Compound; Symmetry; Case; Functional; Remark; Surface energy γ [J/m^2]; lab value
hexagonal close-packed Zn(10-10) surface; -; 9.2 Å film; PBEsol; doubtful: it includes the strain energy of another functional's geometry; 0.88; Zn (P63/mmc): mean surface energy = 0.83 J/m² (at melting point)
Au3CuSn4; C2/m; (100) surface, 10.8 Å film; PBEsol; -; 1.02; -
RuSeTe(100) surface; Pmn21; 3.9 Å film; LDA; doubtful: it includes the strain energy of another functional's geometry; 1.19; -
Sc2AlN3(100) surface; Cmc21; 5.3 Å film; PBEsol; -; 1.58; -
cubic InN(110) surface; -; 7.1 Å film; CHGNet 0.3.0 (machine-learned potential); -; 0.72; -
Ga3AlP3As(11-20) surface; R3m; 7.8 Å film; PBE; doubtful: it includes the strain energy of another functional's geometry; 0.73; -
La3SiI5(010) surface; P-1; 8.7 Å film; PBEsol+D3; doubtful: it includes the strain energy of another functional's geometry; 0.20; -
MgCd2Zn2Te5(010) surface; Imm2; 6.7 Å film; PBE+D3; doubtful: it includes the strain energy of another functional's geometry; 0.47; -
rutile GeO2(100) surface; P42/mnm; 8.9 Å film; PET-MAD-S 1.6+D3(BJ) (machine-learned potential); -; 1.38; -
InAl2AsBi2; Cm; (010) surface, 6.7 Å film; PBE; -; 0.39; -
Ta2WSi6; C222; (001) surface, 13.1 Å film; PBE; -; 2.19; -
Ta2N(110) surface; I41/amd; 7.7 Å film; LDA; doubtful: it includes the strain energy of another functional's geometry; 3.64; -
BiPO4; Cmcm; (001) surface, 10.8 Å film; MACE-MPA-0 (machine-learned potential); -; 0.36; -
GeSiO4(001) surface; P21; 21.1 Å film; PBEsol+D3; doubtful: it includes the strain energy of another functional's geometry; 1.71; -
Pb2SnSe3(11-20) surface; P-3m1; 10.7 Å film; RPBE; doubtful: it includes the strain energy of another functional's geometry; 0.26; -
PdBiSb(001) surface; P-1; 6.3 Å film; AM05; -; 0.41; -
LaO(110) surface; Fm-3m; 7.2 Å film; PBEsol; -; 1.48; -
AlB2-type LuB2(11-20) surface; -; 9.6 Å film; MACE-MPA-0 (machine-learned potential); -; 2.53; -
BeTiB(11-20) surface; P-6m2; 8.2 Å film; LDA; doubtful: it includes the strain energy of another functional's geometry; 3.65; -
Ga2NP(11-20) surface; R3m; 3.5 Å film; PBEsol; -; 0.47; -
InTe(101) surface; I4/mcm; 8.1 Å film; PBE; doubtful: it includes the strain energy of another functional's geometry; 0.32; -
TiCoNi2Si2(010) surface; Pmc21; 13.7 Å film; LDA; -; 2.65; -
AlBN2(010) surface; Cm; 8.2 Å film; PBEsol; doubtful: it includes the strain energy of another functional's geometry; 1.48; -
MnP-type PtGe(010) surface; Pnma; 7.4 Å film; MACE-MPA-0 (machine-learned potential); -; 1.02; -